DFT results

1. reaction NiCp2* → Ni(Cp)* + (Cp)* on Ni/Si-terminated NiSi(111) precovered with 2.6 H per nm², 1.54 nm² cell: RPBE//rev-vdW-DF2 (remark: DFT didn't follow the whole path) barrier height from the adsorbed reactant to the transition state 1.55 eV
2. monoclinic ZrO2 [P21/c, no. 14], Ta_Zr-Y_Zr associate, charge -1, spin 1/2, about C1 symmetry, nucleus: Zr with 7 O at 2.07 to 2.26 Å, 3.46 Å from the atom with the most spin: PBEsol on HSE06 geometries (remark: hardly checked against measurements for such a metal; the isotropic part lacks core polarization) axial hyperfine parameter b of ⁹¹Zr (defined by A∥ = a + 2b) -1.11 MHz
3. sapphire (Al2O3), C_Al-C_Al associate, charge -2, Ci symmetry, local vibrational mode: the 3rd highest of 5, shared by the defect's C and C: PBEsol at r2SCAN's lattice (remark: its lab check passed, but had no case like this) harm. freq. 1353 cm⁻¹
4. bare a-InGaZnO4 surface, one impact of a neutral 5 eV H atom, incident along the normal, aimed at a point 0.1 Å from the highest In atom, on a line that passes 1.69 Å from O at the top and 0.10 Å from In 1.2 Å below the top, slab at 0 K, at the moment of the greatest force on the projectile: r2SCAN molecular dynamics (remark: one trajectory, not a mean; a learned potential made the glass) F_projectile 22.6 eV/Å, r_NN(projectile–In) 1.18 Å, projectile depth d below the host's uppermost atom (d < 0 above it) 0.01 Å, kinetic energy of the projectile 0.04 eV
5. Ir(111)-(2×2) with 0.25 ML of O in fcc sites, Cl atom (bonded to Si, and to Ir of the surface) of intact adsorbed SiMeCl3, coverage 0.98 per nm²: RPBE ΔSCF on r2SCAN+rVV10 geometries (remark: its lab check passed, but had no case like this; at best metastable, as a reacted form is lower) binding energy of the Cl 2p3/2 photoemission line (zero at the Fermi level, calibrated using one measured line) 199.57 eV
6. aqueous-phase reaction of F⁻/NH4⁺ with the low-k OSG model cluster Si(CH3)2(OH)–OSiH3 that breaks the Si–O bond, 3 further explicit waters, etchant at 1 mol/L, its parts already together, associative path: r2SCAN-D4/SMD//B3LYP-D4 (remark: this method missed its lab check; the change with temperature is unreliable) base-10 logarithm of the per-bond Eyring rate in s⁻¹ at 80 °C and a pre-associated etchant concentration of 1 mol L⁻¹ 0.6
7. Si(111) with singly terminated top-layer atoms (0.9 per nm² carrying F instead of Cl, any others keeping Cl), recoil ejection of F from the surface, kick along the outward normal to the F atom, which has 1 F-Si bond to the surface and lies 0.46 Å below the highest atom, 1.15 nm² cell at 0 K: RPBE on r2SCAN geometries (remark: the same calculation in r2SCAN missed its lab check on differences between elements' cohesive energies) vertical dissociation energy for removing a neutral fluorine atom at fixed geometry 5.50 eV
8. MoN [Pnma], interstitial Ar, Ar takes a site of N and pushes that atom out, under 1 bar of Ar, if no compound forms: PBEsol on rescaled r2SCAN geometries (remark: not checked against measurements; the defect's cell may have distorted, which slightly raises its energy; the small cell strains the interstitial, raising its energy) log10 of the argon solubility (atoms per host atom) at 100 °C -177.8, log10 of the argon solubility (atoms per host atom) at 400 °C -101.7, log10 of the argon solubility (atoms per host atom) at 800 °C -66.4
9. gas-phase metathesis (MeCp)PtMe₃ + TiCl4 → (MeCp)PtMe₂Cl + Ti(CH3)Cl3: transition-state theory with Eckart tunneling on ωB97M-V//ωB97X-D3(BJ) (remark: not checked against measurements) log10 per-collision reaction probability (HPL, 100 °C) -28.4, log10 per-collision reaction probability (HPL, 200 °C) -23.7, log10 per-collision reaction probability (HPL, 300 °C) -20.7, log10 per-collision reaction probability (HPL, 400 °C) -18.5
10. La,Gd-codoped polar orthorhombic (Pca2_1) Hf0.5Zr0.5O2 with La on 6.25% and Gd on 6.25% of the cation sites and compensating vacancies on 3.12% of the O sites, stress-free, one quasi-random Hf14Zr14La2Gd2O62 cell: LDA (remark: not checked against measurements; 4f levels left out) calculated VBM–CBM gap (counting any defect levels) 3.73 eV
11. 4H-SiC [P63mc, no. 186], F_i, 4H polytype, charge +1, no free-carrier scattering, 1e20 defects/cm³: HSE06 (partly with r2SCAN force constants) + T-matrix and Boltzmann transport (remark: the same calculation in r2SCAN missed its lab check on dopants that give free carriers; the defect's scattering is probably a little low; rough, as an atom is too loosely held to be harmonic) mean defect scattering rate of 2 THz phonons 0.46 ns⁻¹, mean defect scattering rate of 3 THz phonons 0.62 ns⁻¹, mean defect scattering rate of 4 THz phonons 3.4 ns⁻¹, mean defect scattering rate of 6 THz phonons 36 ns⁻¹, mean defect scattering rate of 8 THz phonons 78 ns⁻¹, mean defect scattering rate of 12 THz phonons 64 ns⁻¹
12. Ta2C [P-3m1, no. 164], Cr impurity, rich limits set by the pure elements or spontaneous vacancies, ignoring other compounds: r2SCAN (remark: this method missed its lab check) Ta-rich equilibrium activation enthalpy of diffusion via V_Ta, with its most stable site as the zero of energy 8.42 eV, activation energy for Ta-vacancy-mediated diffusion at equilibrium under C-rich conditions, referenced to the most stable site 7.32 eV
13. intermediate of the gas-phase protolysis Ru(C2H5)Cp(CO)2 + CH3CH(CH3)OH → Ru(CH3CH(CH3)O)Cp(CO)2 + C2H6, singlet, in which the incoming O or N is bound to a CO's carbon, off the path: ωB97X-D3(BJ) entropy with respect to the infinitely separated reactants (298 K, 1 bar) -182.4 J/(mol K), Ru–H bond length (additional bond between the reactants) 1.87 Å, Mayer bond order (MBO) of the additional Ru–H bond linking the reactants 0.19, C–O bond length (additional bond between the reactants) 1.38 Å, Mayer bond order (MBO) of the additional C–O bond linking the reactants 0.88, Hirshfeld charge of the first reactant fragment 0.01 e
14. ferroelectric orthorhombic HfO2, Fe_Hf: HSE06 (remark: this method missed its lab check on levels) free-to-bound emission linewidth at 300 K (hole capture in charge state -2) 0.65 eV
15. bare MgO(100), ordered monolayer of the sulfonic acid C10H5F17O3S (R-SO3H → RSO3* + H*, R = 1H,1H,2H,2H-perfluorodecyl, H* on a surface anion), 2.84 molecules per nm², 1 per cell: rev-vdW-DF2 (remark: not checked against measurements) ΔE_rxn per molecule (vs uncoated surface + gas, negative if favourable) -2.71 eV, reaction energy per unit area relative to the uncoated surface and gas-phase molecules (negative = favorable) -7.7 eV/nm²
16. gas-phase reaction LaCp2(SiMe3) → LaCp2 + SiMe3: a collision-limit estimate on ωB97M-V//PBE0-D3(BJ) (remark: not checked against measurements) upper-bound log10 k(p→∞) at 200 °C, with k in s⁻¹ -6.4, upper-bound log10 k(p→∞) at 300 °C, with k in s⁻¹ -1.8, upper-bound log10 k(p→∞) at 400 °C, with k in s⁻¹ 1.5
17. BaF2(111) slab, reaction Ba* + F* + SiH4(g) → BaH* + SiH3F(g) at a top Ba atom (originally bonded to 7 F), 1.48 nm² cell: RPBE//r2SCAN+rVV10 (remark: not checked against measurements) reaction energy ΔE for taking up the ligand 1.34 eV
18. amorphous form of AlF3, reaction Al(py)* + 3 F* → Al vacancy + AlF3(py)(g) (py = pyridine) at a top Al atom (originally bonded to 5 F), 1.39 nm² cell: ωB97M-V//r2SCAN+rVV10 (remark: not checked against measurements; one site of one small amorphous model) etch product desorption energy 3.58 eV
19. Co(0001) with 10.7 F per nm² on its terrace, etch step *CoF + *F → CoF2(g) (the Co is an adatom, and takes F from the terrace), 0.84 nm² cell: RPBE//r2SCAN+rVV10 (remark: not checked against measurements; its electronic state is in doubt; the open-shell product is less sure) ΔE_r for forming the separated products 0.33 eV, E_des(product) 0.60 eV, negative of the adsorption energy of the gaseous product in its most stable adsorbed form found 0.88 eV
20. wurtzite GaN [P63mc, no. 186], Mg_Ga-Mn_Ga associate, in its lowest form at each charge: HSE06 (remark: not checked against measurements) lowest eigenvalue of the elastic dipole tensor in charge state +1, with the Fermi level at the VBM (positive for lattice expansion) -0.9 eV, median eigenvalue of P_ij for q = +1 and E_F = E_v (positive = lattice expansion) 3.1 eV, maximum principal elastic dipole, charge +1, E_F − E_VBM = 0 (positive for expansion) 3.2 eV
21. MoO2F2(a) → MoOF2(a) + O(a) on the Mo(110) surface with a preadsorbed zinc density of 14.3 atoms/nm², 1.12 nm² cell: harmonic transition-state theory on RPBE//rev-vdW-DF2 (remark: the barrier may be too high, as the path starts above the reactants' lowest state; may be too fast, as any rise to the separated fragments isn't counted) log10 k_fwd (s⁻¹) at 200 °C -1.1, log10 k_fwd (s⁻¹) at 300 °C 1.4, log10 k_fwd (s⁻¹) at 400 °C 3.2, base-10 logarithm of the reactive sticking coefficient at 300 °C -16.7
22. Ga-doped MgZnO2 (Pmc2₁) with 3.12% of the Zn sites replaced by Ga (6.6×10²⁰ cm⁻³), ordered alloy, periodic array of neutral dopants, at the undoped r2SCAN lattice, no spin-orbit coupling: r2SCAN (remark: the same calculation in HSE06 missed its lab check) Fermi level relative to the valence band maximum 3.363 eV, increase in the optical gap ΔE_g,opt 0.713 eV, optical effective mass of electrons m*_opt 0.438 mₑ, unscreened plasma frequency 1.44 eV
23. amorphous In-Ga-Zn oxide (In:Ga:Zn = 3:1:2), O atom (bonded to 1 In, 1 Ga and 1 Zn; 3.32 Å from the defect) at interstitial H (charge -1; as a hydroxyl; nearest metals Ga at 2.3 Å, Zn at 2.5 Å, In at 2.6 Å, In at 2.8 Å and Zn at 2.8 Å): r2SCAN (remark: such values missed their lab check; a learned potential made the glass; it may ionize in a larger cell; metals trap two of the electrons, and in HSE06 such forms are almost never as stable as charge +1) ¹⁷O QCC (C_Q) 4.02 MHz, EFG asymmetry parameter η 0.37
24. surface reaction Al(N(CH3)2)3F(ads) → Al(N(CH3)2)2F(ads) + N(CH3)2(ads) on RuAl(110) with mixed Al/Ru termination: optB88-vdW//rev-vdW-DF2 (remark: the same calculation in rev-vdW-DF2 missed its lab check) barrier height from the adsorbed reactant to the transition state 0.30 eV
25. ZrN [Fm-3m], in tension along [211], other stresses relaxed: r2SCAN effective elastic modulus of the slowest sound wave at tensile strain ε = 15% 15.0 GPa
26. Au_4/TiO2(110) (rutile, clean surface), unreacted with the surface: PBEsol (remark: the same calculation in r2SCAN+rVV10 missed its lab check; depends on the slab's thickness) energy difference between heaped or upright and flat-lying structures (former minus latter) 0.27 eV
27. O vacancy in the interfacial region between Al2O3 and the In-terminated InAs(001) substrate, 0.4 Å into the amorphous Al2O3 from interface 1, the upper cation-terminated (001) face of InAs against Al2O3, total charge 0, reaction: the O vacancy + H2 → 2 H on its cations: HISS (remark: one path at one site in one model; the H2 is bound to the site; an end point may not be fully relaxed; may include a change elsewhere in the stack; not checked against measurements) apparent reaction barrier measured from the isolated neutral site and gaseous H2 0.64 eV, final-state energy, E_FS, with the bare neutral site and H2 in the gas phase as the energy zero -0.50 eV
28. In-Ga-Zn oxide (amorphous, 3:2:1 metal atomic ratio), H atom (neighbours In at 1.83 Å (which has 4 O), In at 2.11 Å (4 O), In at 2.37 Å (6 O); nearest O at 2.43 and 2.54 Å) at an O vacancy holding one H (charge -1; as H on metal; the missing O was bonded to 2 In and 1 Ga; nearest metals Ga at 1.7 Å, In at 1.8 Å, In at 2.2 Å, Ga at 3.1 Å and Ga at 3.4 Å): HSE06 on r2SCAN geometries (remark: such values missed their lab check, which had only other elements; a learned potential made the glass; it may ionize in a larger cell; metals trap two of the electrons, and in HSE06 such forms are almost never as stable as charge +1) ²H quadrupole coupling constant C_Q 0.048 MHz, EFG asymmetry parameter η 0.26
29. the reaction Ni(EtCp)2* → Ni(cyclo[C(CHCH3)CHCHCHCH])(EtCp)* + H* on Al/Ni-terminated NiAl(110) precovered with 11.0 H per nm², 1.64 nm² cell: harmonic transition-state theory on r2SCAN+rVV10//rev-vdW-DF2 (remark: the same calculation in rev-vdW-DF2 missed its lab check on clean surfaces' barriers; may be too fast, as any rise to the separated fragments isn't counted) log10 k_fwd (s⁻¹) at 200 °C -0.3, log10 k_fwd (s⁻¹) at 300 °C 1.9, log10 k_fwd (s⁻¹) at 400 °C 3.5, log₁₀ of the reaction probability per gas-surface collision at 300 °C, without blocking by the layer -9.4
30. Be-substituted ZnO in the layered hexagonal phase, kept flat, with Be at 8.33% cation-site occupancy, clamped to the wurtzite phase's (0001) plane at +1% biaxial strain, one quasi-random Zn44Be4O48 cell: r2SCAN+rVV10 CN_eff(Zn) 3.4, mean bond length at Zn sites 1.909 Å, CN_eff(Be) 3.0, mean bond length at Be sites 1.559 Å, CN_eff(O) 3.0, mean bond length at O sites 1.836 Å
31. α-quartz SiO2, S_O-H_i associate, net spin 1 μB at charge +2 and 0 μB at charge +1, in a metastable form at charge +1: HISS (remark: the same atoms are lower as another defect; the pair isn't bound at some charges; such values missed their lab check) free-to-bound emission linewidth at 0 K (electron capture in charge state +2) 0.62 eV
32. bare WC(0001), ending in W, ordered monolayer of the phosphonic acid C10H6F17O3P (R-PO(OH)2 → RPO3H* + ½ H2, R = 1H,1H,2H,2H-perfluorodecyl), 2.73 molecules per nm², 1 per cell: r2SCAN+rVV10 on rev-vdW-DF2 geometries (remark: this kind of calculation missed its lab check; such changes were mostly too negative) work-function modification Δϕ due to the coating -0.78 eV